DFT results

[PBEsol] TiTaC2 [R-3m], V substituting for Ta, 1 in 8: substitution energy = 0.58 eV
[MACE-MPA-0 (machine-learned potential)] ordered CsCl0.5Br0.5 [P4/mmm], S-on-Cl substitution, 1 out of 8: substitution energy = 3.07 eV
[LDA] ordered Ge0.5Si2.5N4 [Pm], In-on-Si substitution (site 4 of 5), 1 out of 10 (remark: doubtful: it includes the strain energy of another functional's geometry): substitution energy = 6.50 eV
[WC] titanium diantimonide [I4/mcm], Mo-on-Ti substitution, 1 out of 8 (remark: doubtful: it includes the strain energy of another functional's geometry): substitution energy = 1.58 eV
[LDA] GaAl2BP4 [Pmm2], Si substituting for B, 1 in 4 (remark: doubtful): substitution energy = -0.55 eV
[SevenNet-0 (machine-learned potential)] disilicon dinitride oxide [Cmc21], Cl-on-O substitution, 1 out of 6: substitution energy = 3.80 eV
[PBEsol] HfZrSi2O8 [I-4m2], Ga substituting for Si (site 1 of 2), 1 in 6: substitution energy = 5.98 eV
[SevenNet-l3i5 (machine-learned potential)] C15b Ni5Zr, Y-on-Zr substitution, 1 out of 4: substitution energy = 0.43 eV
[r2SCAN+D3(BJ)-ATM] AlCTi3 [R-3m], B-on-C substitution, 1 out of 7 (remark: doubtful: it includes the strain energy of another functional's geometry): substitution energy = 1.19 eV
[PBEsol] CsAlO2 [I41/amd], Si substituting for Al, under -1% of biaxial strain in the (001) plane, 1 in 8: substitution energy = 2.77 eV
[PBEsol+D3(BJ)] Se2SnZn [R3m], Br-on-Se substitution (next to 3 Sn), 1 out of 14 (remark: doubtful: it includes the strain energy of another functional's geometry): substitution energy = 0.38 eV
[PET-OMAD-S (machine-learned potential)] ordered Ge0.25Si0.75O2 [P2/m], Al-on-Ge substitution, 1 out of 4: substitution energy = -2.67 eV
[PBE] Ge7Si3 [Cm], Ga substituting for Si (site 2 of 3), 1 in 9: substitution energy = 0.24 eV
[SevenNet-l3i5+D3(BJ) (machine-learned potential)] Be2S3Se3Zn4 [P1], Cl-on-S substitution (site 1 of 3), 1 out of 9: substitution energy = 0.13 eV
[MACE-MPA-0 (machine-learned potential)] As2GaIn2P [Imm2], Zn-on-In substitution (next to 4 As), 1 out of 10: substitution energy = -0.01 eV
[PBEsol] MgCu2-type BaRh2, Sr-on-Ba substitution, 1 out of 8: substitution energy = -0.34 eV